When the (100) surface of NbPSe (Immm) (3.4 Å film) is calculated with DFT-PBEsol, the workfunction is 4.35 eV.
When a (110) thin film of CeS (thickness t ≈ 10 Å) is calculated with DFT-r2SCAN, the workfunction is 2.35 eV.
We ran DFT-PBEsol on the NiTeSe(11-20) surface (P3m1, No. 156) (slab thickness = 7.4 Å) and found that its workfunction is 4.81 eV.
When the (001) surface of Ni3Sn4 (C2/m) (15.3 Å film) is calculated with DFT-PBE, the workfunction is 4.28 eV.
We ran rev-vdW-DF2 on the ordered Sc$_{0.6}$In$_{0.4}$N(100) surface (C2/m, No. 12) (slab thickness = 4.7 Å) and found that its workfunction is 4.17 eV.
We ran PW91 on the (010) surface of Ba2InBi (Amm2) (10.6 Å film) and found that its workfunction is 2.85 eV.
We ran PBE+D3 on the ordered Mg$_{0.6}$Zn$_{0.4}$O(100) surface (C2/m, No. 12) (slab thickness = 4.4 Å) and found that its workfunction is 5.27 eV.
When a (110) film of CaAu2Cd (about 7 Å thick, with In for the outermost Ca) is calculated with DFT-r2SCAN, the workfunction is 4.38 eV.